DFT results

We ran r²SCAN on iridium-193 Mössbauer spectra of IrCo2Hf2 in No. 127 and found that its Ir quadrupole splitting is 3.24 mm/s, its electric field gradient (EFG) Vzz at iridium nuclei is 21.0 ×10²¹ V/m² and its asymmetry parameter η of the Ir EFG tensor is 0.00.
We ran r²SCAN on AuAg2Zr in No. 119 and found that its electric field gradient (EFG) Vzz at gold nuclei is -10.2 ×10²¹ V/m² and its asymmetry parameter η of the Au EFG tensor is 0.00.
We ran r2SCAN + spin-orbit coupling on Pt2V3Ti3 in No. 25 and found that its magnetocrystalline anisotropy energy per unit volume is 1.05 MJ/m³ and its magnetic anisotropy ΔE is 0.77 meV per magnetic atom.
We ran r2SCAN with HSE06 band edges on Cl on O's site in In3AlO6 in R-3 (site 18f at 0.02 0.2 0.4, in the growth that favours it most) (remark: further charges may be stable) and found that its formation energy ΔEf with the Fermi level at the center of the bandgap is 0.61 eV.
When an amorphous ScO1.09N0.27/3C-SiC gate stack is calculated with r2SCAN with hybrid band edges (remark: a learned potential made the glass; this method failed its lab check), the valence band offset (hole barrier) is 0.131 eV.
We ran r2SCAN + spin-orbit coupling on ZnCu2Sr2O2S2 in No. 139 and found that its Sa (undoped, 600 K) is -289 uV/K and its intrinsic Seebeck coefficient along the c axis at 600 K is -1161 uV/K.
We ran r2SCAN+rVV10 on I-42d CuAlS2(110) on P-4m2 Si3Ge(112) [diamond structure (110)] and found that its interface dipole energy is -0.13 eV.
When Co(0001) on LiAlO2(100) (γ-LiAlO2 structure) is calculated with r2SCAN+rVV10 (remark: this method failed a lab check: a work of adhesion's change between two substrates), the interfacial cleavage energy is 0.91 J/m^2 and the metal–substrate work of adhesion Wa (not exceeding 2σ_metal) is 0.91 J/m^2.
When Bi4AuPt3Ba2 in No. 115 is calculated with r2SCAN+rVV10, the electric field gradient (EFG) Vzz at gold nuclei is -4.51 ×10²¹ V/m² and the asymmetry parameter η of the Au EFG tensor is 0.00.
When iridium-193 Mössbauer spectra of IrFeV6 in No. 38 is calculated with r²SCAN, the Ir quadrupole splitting is -1.41 mm/s, the electric field gradient (EFG) Vzz at iridium nuclei is -9.09 ×10²¹ V/m² and the asymmetry parameter η of the Ir EFG tensor is 0.17.
We ran r2SCAN + spin-orbit coupling on PbTcCl6 in C2/m and found that its orbital magnetic moment of technetium with spins along the b axis is -0.021 Bohr magnetons and its technetium orbital moment m_orb for the [1 0 0.61] spin direction is -0.022 Bohr magnetons.
When electrons in C4H10CaN2O10 in C2/c is calculated with r2SCAN + spin-orbit coupling (remark: The electrons are so heavy that they may hop rather than move in bands, which the calculation assumes), the absolute Seebeck coefficient S(T = 300 K) at doping level N = 1e+21 cm⁻³ is -117 uV/K.